First-principles data

At the HSE06 on r2SCAN geometries level, N on Si's site at the Si core of the Lomer edge dislocation in SiC (space group F-43m) (Burgers vector 1/2⟨110⟩, line along ⟨110⟩, glide plane (001), core structure: 5/7 ring, one defect per 12.3 Å of line) (remark: the same calculation in r2SCAN missed its lab check in Si; the crystal between the cell's cores is strongly sheared) shows a binding energy to the dislocation (positive if they attract, charge +1) of 3.06 eV and a binding energy to the dislocation (positive if they attract, charge 0) of 2.78 eV.